HfZrSi [P4/nmm, no. 129], with the lattice vectors of HfTiSi by PET-OMat-S (machine-learned potential) -> wavenumber of the lowest-lying optical phonon at the Brillouin zone centre (negative if imaginary) 101.3 1/cm
CsKSbH [P3m1] by rSCAN (remark: doubtful: it includes the strain energy of another functional's geometry) -> ΔH_f -0.37 eV per atom
ZrSn2S3Se3 [P3m1, no. 156] by r2SCAN+D3(BJ) (remark: without LO-TO splitting) -> top zone-centre optical mode 333 1/cm
NiCuIn4 [P4/mmm, no. 123], pressure: 1.5 GPa by DFT-HSE06 -> computed band-gap energy 0.00 eV